At the r²SCAN level, a single interstitial Ru atom in a-Zr2Al2O7 (total cell charge +3, mean over cells of the lowest-energy site) (remark: this method missed its lab check; a learned potential made the glass) shows a dNN of Ru of 1.96 angstrom.

According to r²SCAN, a single interstitial Ru atom in a-Ta2O5 (total cell charge +2, mean over cells of the lowest-energy site) (remark: this method missed its lab check; a learned potential made the glass) has a dNN of Ru of 2.03 angstrom.

At the GGA-PBEsol level, substitutional Ru (Rh site) at the 1/2⟨110⟩ dislocation of edge character in Rh in Fm-3m (b = 1/2⟨110⟩, line direction ⟨112⟩, slip plane (111), defect spacing of 9.3 Å along the line) shows a shortest bond length of Ru at the dislocation core of 2.56 angstrom, a net charge of Ru at the dislocation core from Löwdin population analysis of 0.18 e, a core-centre distance of the minimum-energy site of 4.8 angstrom and an excess Voronoi volume of the lowest-energy site, evaluated in the undecorated dislocation core of -3.2 %.

At the r²SCAN level, a single interstitial Ru atom in a-AlN (total cell charge +4, mean over cells of the lowest-energy site) (remark: this method missed its lab check; a learned potential made the glass) shows a dNN of Ru of 1.94 angstrom.